Computed values

MgPo (magnesium polonide) (F-43m) (temperature: 300) was studied in r2SCAN, where its c-axis lattice thermal conductivity at room temperature from the Boltzmann transport equation with r2SCAN equals 10.44 W m⁻¹ K⁻¹.